r²SCAN gives orthorhombic copper gallium germanide Cu$_{12}$GaGe$_{3}$ in Fmm2 a calculated bandgap of 0.00 eV.
HSE12 gives a (101)-cut slab of Ag-Cu compound Ag$_{2}$Cu$_{3}$ (approximately 8 Å thick, with In on the outermost Ag sites) a calculated bandgap of 0.00 eV.
r²SCAN gives TiPt in P4/mmm a calculated bandgap of 0.00 eV.
SOGGA gives a (010)-oriented orthorhombic Ti-Co-Al compound TiCo$_{6}$Al$_{5}$ surface in Cmmm (t$_{film}$ = 18.1 Å) a calculated bandgap of 0.00 eV.